DFT results

CrTiS4 (P2/m, No. 10) | rev-vdW-DF2 | a-axis length: 5.568 Å | b lattice parameter: 3.353 Å | length of lattice vector c: 5.665 Å | D_calc: 3.582 g cm⁻³ | average distance from each atom to its closest neighbor: 2.360 Å | β (conventional cell): 90.22 degrees
HgZnS2 (R3m), (11-20) surface, 5.9 Å film | DFT (PBEsol) | surface energy σ: 0.4 J m⁻²